DFT results

GGA-PBE run on Ti2GaAl (space group Pmmm) finished: wavenumber of the lowest-lying optical phonon at the Brillouin zone centre (negative if imaginary) = 143.7 cm^-1
GGA-PBEsol run on tetragonal barium titanium oxide, -1.5% (100) biaxial strain finished: wavenumber of the lowest-lying optical phonon at the Brillouin zone centre (negative if imaginary) = -182.4 cm^-1, ε∞ (isotropic average) = 6.462, long-wavelength index of refraction (isotropic average) = 2.542; vs experiment: unstrained BaTiO3 (P4mm): electronic permittivity = 5.8 (square of refractive index); unstrained BaTiO3 (perovskite, P4mm): refractive index = 2.4
MACE-MPA-0 (machine-learned potential) run on Ni2CuSn (space group F-43m) finished: wavenumber of the lowest-lying optical phonon at the Brillouin zone centre (negative if imaginary) = 126.0 cm^-1
PBE+D3(BJ) run on rhombohedral Na1 Sb1 Te2 (space group R-3m), under uniaxial strain of +2.4% in the [0001] direction (remark: doubtful) finished: wavenumber of the lowest-lying optical phonon at the Brillouin zone centre (negative if imaginary) = 86.89 cm^-1
r²SCAN run on tetragonal Cu2 Ni1 (space group I4/mmm) finished: wavenumber of the lowest-lying optical phonon at the Brillouin zone centre (negative if imaginary) = 162.8 cm^-1
PET-OMat-S (machine-learned potential) run on trigonal S2 Se1 Te3 Zn6 (space group P31m), -0.8% (0001) biaxial strain finished: wavenumber of the lowest-lying optical phonon at the Brillouin zone centre (negative if imaginary) = 45.59 cm^-1
PET-OMat-S (machine-learned potential) run on tetragonal O6 Pb1 Sc2 Sn1 (space group P4/mmm) finished: wavenumber of the lowest-lying optical phonon at the Brillouin zone centre (negative if imaginary) = -187.8 cm^-1
PET-MAD-S 1.6 (machine-learned potential) run on Hf3Zr5Si8 (space group Pm) finished: wavenumber of the lowest-lying optical phonon at the Brillouin zone centre (negative if imaginary) = 95.97 cm^-1
PET-OMat-S (machine-learned potential) run on monoclinic Ga1 Mo4 S4 Se4 (space group Cm) finished: wavenumber of the lowest-lying optical phonon at the Brillouin zone centre (negative if imaginary) = 86.83 cm^-1
r²SCAN run on KLuS2 (space group R-3m), +1.5% biaxial strain in the (10-10) plane finished: wavenumber of the lowest-lying optical phonon at the Brillouin zone centre (negative if imaginary) = 93.61 cm^-1, ε∞ (isotropic average) = 4.478, long-wavelength index of refraction (isotropic average) = 2.116
Stillinger-Weber (force field) run on hexagonal cadmium(II) selenide, +3% strain along the [0001] axis, no transverse cell relaxation finished: wavenumber of the lowest-lying optical phonon at the Brillouin zone centre (negative if imaginary) = 72.50 cm^-1
GGA-PBE run on tetragonal aluminium tantalate (space group I-4m2), -1% (001) biaxial strain finished: wavenumber of the lowest-lying optical phonon at the Brillouin zone centre (negative if imaginary) = 177.6 cm^-1, ε∞ (isotropic average) = 4.413, long-wavelength index of refraction (isotropic average) = 2.101, birefringence n∥ − n⊥ relative to the optic axis = 0.014
LDA run on 3R-molybdenum(IV) sulfide (space group R3m), [0001]–[11-20] shear strain: +0.75% finished: wavenumber of the lowest-lying optical phonon at the Brillouin zone centre (negative if imaginary) = 291.9 cm^-1
EAM (force field) run on rhombohedral Ni1 W1 (space group R-3m) finished: wavenumber of the lowest-lying optical phonon at the Brillouin zone centre (negative if imaginary) = 101.7 cm^-1
PET-OMat-S (machine-learned potential) run on orthorhombic Al2 Cu4 Nb1 Ti1 (space group Pmm2) finished: wavenumber of the lowest-lying optical phonon at the Brillouin zone centre (negative if imaginary) = 104.4 cm^-1
LDA run on ferrous selenide, nanosheet, uniaxial strain εxx = +2%, x ∥ shortest lattice vector (remark: doubtful) finished: wavenumber of the lowest-lying optical phonon at the Brillouin zone centre (negative if imaginary) = 138.2 cm^-1